Computed values

We ran PBEsol on neutral cobalt on the tantalum site (CoTa) in Co9Nb2Ta (space group P4/mmm, No. 123) (supercell of 48 atoms) and found that its density of states within about 0.4 eV of the Fermi energy is 1.150 states/eV per atom, its spin polarisation in the vicinity of the Fermi level is -6.63 %, its total spin magnetic moment of the cell is 9.413 μB and its largest local magnetic moment (spin contribution) is 1.882 μB.